Computed values

BH2F adsorbed on the Ru (0001) facet by detailed balance with unit sticking on rev-vdW-DF2 (remark: this method missed its lab check on binding energies; a bond is so stretched that an adsorbate may be little more than its pieces) => log10 of the desorption rate constant in s⁻¹ (200 °C) -7.7, log10 of the desorption rate constant in s⁻¹ (300 °C) -3.6, log10 of the desorption rate constant in s⁻¹ (400 °C) -0.7
AlCl adsorbed on the W (110) facet by detailed balance with unit sticking on rev-vdW-DF2 (remark: this method missed its lab check on binding energies) => log10 of the desorption rate constant in s⁻¹ (200 °C) -13.7, log10 of the desorption rate constant in s⁻¹ (300 °C) -8.6, log10 of the desorption rate constant in s⁻¹ (400 °C) -5.0
cyclic CH2CH2CH2CH2CHCH adsorbed on the Cu(111) surface by detailed balance with unit sticking on rev-vdW-DF2 (remark: this method missed its lab check on binding energies) => log10 of the desorption rate constant in s⁻¹ (200 °C) 10.0, log10 of the desorption rate constant in s⁻¹ (300 °C) 11.0, log10 of the desorption rate constant in s⁻¹ (400 °C) 11.7
surface-bound AlHCl2 on aluminum-terminated RuAl(100) by detailed balance with unit sticking on r2SCAN+rVV10//rev-vdW-DF2 (remark: the same calculation in rev-vdW-DF2 missed its lab check on binding energies) => log10 of the desorption rate constant in s⁻¹ (200 °C) -10.8, log10 of the desorption rate constant in s⁻¹ (300 °C) -5.9, log10 of the desorption rate constant in s⁻¹ (400 °C) -2.5
iPr-dad adsorbed on Co/Si-terminated CoSi(100), iPr-dad: 1,4-diisopropyl-1,4-diazabutadiene by detailed balance with unit sticking on optB88-vdW//rev-vdW-DF2 (remark: the same calculation in rev-vdW-DF2 missed its lab check on binding energies) => log10 of the desorption rate constant in s⁻¹ (200 °C) -8.7, log10 of the desorption rate constant in s⁻¹ (300 °C) -3.7, log10 of the desorption rate constant in s⁻¹ (400 °C) -0.2
Zn(C2H5)(acac) surface species on the (111) facet of Ni, acac: acetylacetonate by detailed balance with unit sticking on rev-vdW-DF2 (remark: this method missed its lab check on binding energies; some starts fell apart, so it may be short-lived) => log10 of the desorption rate constant in s⁻¹ (200 °C) -1.4, log10 of the desorption rate constant in s⁻¹ (300 °C) 2.2, log10 of the desorption rate constant in s⁻¹ (400 °C) 4.7
Hdmap adsorbed on Al/Ni-terminated NiAl(110), Hdmap: 1-dimethylamino-2-propanol by detailed balance with unit sticking on optB88-vdW//rev-vdW-DF2 (remark: the same calculation in rev-vdW-DF2 missed its lab check on binding energies) => log10 of the desorption rate constant in s⁻¹ (200 °C) 5.2, log10 of the desorption rate constant in s⁻¹ (300 °C) 7.3, log10 of the desorption rate constant in s⁻¹ (400 °C) 8.8
AlCl3 adsorbed on the Rh (111) facet by detailed balance with unit sticking on r2SCAN+rVV10//rev-vdW-DF2 (remark: the same calculation in rev-vdW-DF2 missed its lab check on binding energies; some starts fell apart, so it may be short-lived; the slab's lower magnetic state isn't used) => log10 of the desorption rate constant in s⁻¹ (200 °C) -9.9, log10 of the desorption rate constant in s⁻¹ (300 °C) -5.4, log10 of the desorption rate constant in s⁻¹ (400 °C) -2.2
Ir(Me-amd)(CO)2 adsorbed on Ir(111), Me-amd: N,N'-dimethylacetamidinate by detailed balance with unit sticking on rev-vdW-DF2 (remark: this method missed its lab check on binding energies) => log10 of the desorption rate constant in s⁻¹ (200 °C) -16.7, log10 of the desorption rate constant in s⁻¹ (300 °C) -10.5, log10 of the desorption rate constant in s⁻¹ (400 °C) -6.2
AlI adsorbed on Mo(321) by detailed balance with unit sticking on r2SCAN+rVV10//rev-vdW-DF2 (remark: the same calculation in rev-vdW-DF2 missed its lab check on binding energies) => log10 of the desorption rate constant in s⁻¹ (200 °C) -32.9, log10 of the desorption rate constant in s⁻¹ (300 °C) -24.4, log10 of the desorption rate constant in s⁻¹ (400 °C) -18.4
CH3NCH2 adsorbed on θ-CuAl2(001) with Al termination by detailed balance with unit sticking on RPBE//rev-vdW-DF2 (remark: the same calculation in rev-vdW-DF2 missed its lab check on binding energies) => log10 of the desorption rate constant in s⁻¹ (200 °C) 2.1, log10 of the desorption rate constant in s⁻¹ (300 °C) 4.8, log10 of the desorption rate constant in s⁻¹ (400 °C) 6.7
Al(CH3)2Cp adsorbed on Al-terminated Al3Ta(110) by detailed balance with unit sticking on rev-vdW-DF2 (remark: this method missed its lab check on binding energies; some starts fell apart, so it may be short-lived) => log10 of the desorption rate constant in s⁻¹ (200 °C) 3.7, log10 of the desorption rate constant in s⁻¹ (300 °C) 6.4, log10 of the desorption rate constant in s⁻¹ (400 °C) 8.2
NH3 adsorbed on the Mo/N-terminated (001) surface of β-Mo2N by detailed balance with unit sticking on RPBE//rev-vdW-DF2 (remark: the same calculation in rev-vdW-DF2 missed its lab check on binding energies; the program warned about an electronic state) => log10 of the desorption rate constant in s⁻¹ (200 °C) 8.5, log10 of the desorption rate constant in s⁻¹ (300 °C) 9.7, log10 of the desorption rate constant in s⁻¹ (400 °C) 10.4
CH3CHCH2(ads) on nitrogen-terminated ε-TaN(10-11) by detailed balance with unit sticking on r2SCAN+rVV10//rev-vdW-DF2 (remark: the same calculation in rev-vdW-DF2 missed its lab check on binding energies) => log10 of the desorption rate constant in s⁻¹ (200 °C) -7.0, log10 of the desorption rate constant in s⁻¹ (300 °C) -2.6, log10 of the desorption rate constant in s⁻¹ (400 °C) 0.4
SiI3N(C(CH3)(NCH3))(CH3) adsorbed on Si-terminated IrSi(011) (axes b < a < c) by detailed balance with unit sticking on r2SCAN+rVV10//rev-vdW-DF2 (remark: the same calculation in rev-vdW-DF2 missed its lab check on binding energies; a lower, chelated state may have been missed) => log10 of the desorption rate constant in s⁻¹ (200 °C) 2.5, log10 of the desorption rate constant in s⁻¹ (300 °C) 5.6, log10 of the desorption rate constant in s⁻¹ (400 °C) 7.8
CH3C(CH2)OH adsorbate on the Al/Rh-terminated RhAl(110) facet by detailed balance with unit sticking on r2SCAN+rVV10//rev-vdW-DF2 (remark: the same calculation in rev-vdW-DF2 missed its lab check on binding energies) => log10 of the desorption rate constant in s⁻¹ (200 °C) 4.6, log10 of the desorption rate constant in s⁻¹ (300 °C) 6.9, log10 of the desorption rate constant in s⁻¹ (400 °C) 8.5
MoOCl3 adsorbed on tetragonal MoSi2(110) with mixed Mo/Si termination by detailed balance with unit sticking on optB88-vdW//rev-vdW-DF2 (remark: the same calculation in rev-vdW-DF2 missed its lab check on binding energies) => log10 of the desorption rate constant in s⁻¹ (200 °C) -28.3, log10 of the desorption rate constant in s⁻¹ (300 °C) -20.0, log10 of the desorption rate constant in s⁻¹ (400 °C) -14.2
CH2NH adsorbed on the Pt (111) facet by detailed balance with unit sticking on r2SCAN+rVV10//rev-vdW-DF2 (remark: the same calculation in rev-vdW-DF2 missed its lab check on binding energies) => log10 of the desorption rate constant in s⁻¹ (200 °C) -1.3, log10 of the desorption rate constant in s⁻¹ (300 °C) 2.0, log10 of the desorption rate constant in s⁻¹ (400 °C) 4.4
C2H2 adsorbed on the Si-terminated C54 TiSi2(111) surface by detailed balance with unit sticking on optB88-vdW//rev-vdW-DF2 (remark: the same calculation in rev-vdW-DF2 missed its lab check on binding energies) => log10 of the desorption rate constant in s⁻¹ (200 °C) -8.0, log10 of the desorption rate constant in s⁻¹ (300 °C) -3.6, log10 of the desorption rate constant in s⁻¹ (400 °C) -0.5
HN(CH3)2 adsorbed on the Co (0001) facet by detailed balance with unit sticking on r2SCAN+rVV10//rev-vdW-DF2 (remark: the same calculation in rev-vdW-DF2 missed its lab check on binding energies) => log10 of the desorption rate constant in s⁻¹ (200 °C) 4.6, log10 of the desorption rate constant in s⁻¹ (300 °C) 6.7, log10 of the desorption rate constant in s⁻¹ (400 °C) 8.1
TiBr3 adsorbate on the N/Ti-terminated TiN(100) facet by detailed balance with unit sticking on optB88-vdW//rev-vdW-DF2 (remark: the same calculation in rev-vdW-DF2 missed its lab check on binding energies) => log10 of the desorption rate constant in s⁻¹ (200 °C) -18.0, log10 of the desorption rate constant in s⁻¹ (300 °C) -11.8, log10 of the desorption rate constant in s⁻¹ (400 °C) -7.4
SiFI3 adsorbed on Si-terminated Mo3Si(110) by detailed balance with unit sticking on RPBE//rev-vdW-DF2 (remark: the same calculation in rev-vdW-DF2 missed its lab check on binding energies; some starts fell apart, so it may be short-lived) => log10 of the desorption rate constant in s⁻¹ (200 °C) 9.7, log10 of the desorption rate constant in s⁻¹ (300 °C) 11.0, log10 of the desorption rate constant in s⁻¹ (400 °C) 11.9
AlCpI2 adsorbed on Al-terminated γ-TiAl(110) by detailed balance with unit sticking on rev-vdW-DF2 (remark: this method missed its lab check on binding energies; some starts fell apart, so it may be short-lived) => log10 of the desorption rate constant in s⁻¹ (200 °C) -2.5, log10 of the desorption rate constant in s⁻¹ (300 °C) 1.0, log10 of the desorption rate constant in s⁻¹ (400 °C) 3.4
CH3F/PtSi(011), Si-terminated, axes b < a < c by detailed balance with unit sticking on rev-vdW-DF2 (remark: this method missed its lab check on binding energies) => log10 of the desorption rate constant in s⁻¹ (200 °C) 12.1, log10 of the desorption rate constant in s⁻¹ (300 °C) 12.3, log10 of the desorption rate constant in s⁻¹ (400 °C) 12.4